First-principles data

hexagonal close-packed Ti, (0001) slab, 18.6 Å film; DFT-PBEsol; density of states N(E) averaged over approximately E_F ± 0.2 eV: 1.389 states/eV per atom
B2 PdAl [Pm-3m], (110) slab, 8.6 Å film; DFT-PBEsol; density of states N(E) averaged over approximately E_F ± 0.2 eV: 0.397 states/eV per atom
PdAu2 [Cmcm]; DFT-PBE; ΔH_f: -0.1 eV atom⁻¹
Ta8CoNi3 [P422]; EAM (force field); isotropic shear modulus μ (Hill approximation): 50.11 GPa; Hill-averaged Young's modulus: 136.4 GPa; maximum zone-centre vibrational frequency of the computational cell: 302.8 cm^-1; energy of mixing ΔE_mix (reference states: Ta2Co and Ta2Ni, both in space group I4/mcm): 0.325 meV per atom; Hill-averaged Poisson ratio: 0.361; longitudinal wave speed c_L in a polycrystal: 3.919 km s⁻¹